Computed values

formula & space group & system & method & remark & formation energy E$_{f}$ [eV] \\
\hline
RbGeO$_{6}$I & P312 & neutral interstitial rubidium, 27-atom cell, μ$_{i}$ = μ$_{i}$(pure element) & HSE06 hybrid DFT & doubtful: it includes the strain energy of another functional's geometry & -0.09 \\
Zn$_{7}$S$_{3}$Te$_{4}$ & Imm2 & neutral vacant sulfur site (site 2 of 2), 28-atom cell, μ$_{i}$ = μ$_{i}$(pure element) & optB86b-vdW & doubtful: it includes the strain energy of another functional's geometry & 3.40 \\
CdCa$_{2}$I$_{6}$ & C2/m & neutral vacant calcium site, 27-atom cell, μ$_{i}$ = μ$_{i}$(pure element) & DFT-LDA & doubtful: it includes the strain energy of another functional's geometry & 6.80 \\
TiZnF$_{6}$ & Fm-3m & neutral vacant zinc site, 32-atom cell, μ$_{i}$ = μ$_{i}$(pure element) & SevenNet-l3i5 (machine-learned potential) & - & 8.27 \\
Cd$_{4}$SSe$_{3}$ & C2/m & neutral hydrogen interstitial, 32-atom cell, μ$_{i}$ = μ$_{i}$(pure element) & PET-OMAD-S (machine-learned potential) & - & 0.55 \\
NbCrSr$_{2}$O$_{6}$ & C2/m & neutral vacant strontium site, 30-atom cell, μ$_{i}$ = μ$_{i}$(pure element) & HSE06 hybrid DFT & not the ground state; doubtful: it includes the strain energy of another functional's geometry & 8.58 \\
WNb$_{2}$TaSe$_{8}$ & Pmm2 & neutral oxygen interstitial, 24-atom cell, μ$_{i}$ = μ$_{i}$(pure element) & N12 & doubtful: it includes the strain energy of another functional's geometry & -1.17 \\
In$_{3}$ZnBa & I4mm & neutral boron interstitial, 25-atom cell, μ$_{i}$ = μ$_{i}$(pure element) & DFT (PBEsol) & - & 2.73 \\